Simulation summary

crystal & system & theory & remark & core-electron binding energy shift ΔCEBE of O 1s from the O mean in the defect-free film [eV] \\
\hline
InGaZnO$_4$ in a low-density amorphous state at 5.24 g/cm³ & O atom (of a hydroxyl; neighbours In at 2.11 Å (which has 4 O), In at 2.13 Å (5 O); H at 0.964 Å; 0.96 Å from the defect) at an O vacancy holding two H (charge +2; as one H on metal and a hydroxyl; the missing O was bonded to 2 In and 2 Zn; nearest metals In at 2.0 Å, In at 2.2 Å, Zn at 2.2 Å, Zn at 2.3 Å and Ga at 3.4 Å) & r²SCAN ΔSCF & a learned potential made the glass; without the cell's charged background, about 0.2 eV higher per unit of positive charge & 1.47 \\